Simulation summary

Calculations on BaZnGe3 in Pnma (temperature: 1200, phases: melt) with r2SCAN yield a liquid density at 1200 K from ab initio molecular dynamics of 4.97 g/cm³, an AIMD mean self-diffusion coefficient of the liquid at 1200 K of 2.7 10⁻⁵ cm²/s and an AIMD DOS at EF of the melt at 1200 K of 0.40 per eV and atom.